Simulation summary

With DFT-PBEsol, we obtain for V_Mo at an edge dislocation with Burgers vector 1/2⟨111⟩ in Mo (molybdenum) in No. 229 (b = 1/2⟨111⟩, line direction ⟨112⟩, slip plane (110), defect spacing of 7.7 Å along the line) (remark: the same calculation in r2SCAN missed its lab check in other metals) a binding energy to the dislocation (positive if they attract) of 2.09 eV.
Calculations on F interstitial at the 1/2⟨110⟩ edge dislocation in Cu (copper) in No. 225 (b = 1/2⟨110⟩, line direction ⟨112⟩, slip plane (111), defect spacing of 8.7 Å along the line) with r²SCAN on PBEsol geometries (remark: this method missed its lab check) yield a binding energy to the dislocation (positive if they attract) of 1.13 eV.
With dielectric-dependent r²SCAN hybrid on r²SCAN geometries, we obtain for substitutional Ga on the Si site at the 90° Shockley partial dislocation in Si (silicon) in No. 227 (Burgers vector 1/6⟨112⟩, line along ⟨110⟩, glide plane (111), core structure: glide set, with the single-period reconstruction, one defect per 15.4 Å of line) (remark: the same calculation in r2SCAN missed its lab check) a binding energy to the dislocation (positive if they attract, charge -1) of 0.37 eV.
With HSE06 on r²SCAN geometries, we obtain for nickel on the silicon sublattice at the Si core of a basal 30° Shockley partial in SiC (silicon carbide) in No. 186 (4H polytype, Burgers vector 1/3⟨1-100⟩, line along ⟨11-20⟩, glide plane (0001), core structure: glide set, with its core atoms paired along the line, one defect per 12.3 Å of line) (remark: the same calculation in r2SCAN missed its lab check in Si) a binding energy to the dislocation (positive if they attract, Fermi level 0.72 eV above the valence band) of 2.33 eV and a binding energy to the dislocation (positive if they attract, Fermi level 2.96 eV above the valence band) of 0.85 eV.